Simulation summary

Li2SrGeS4 (#121), (001) biaxial strain, ε = +1.6% by LDA => hole eff. mass (directional harmonic avg.) 0.700 m_0, elastic strain energy 2.836 meV/atom, average in-plane normal stress (+ tensile, − compressive) 1.496 GPa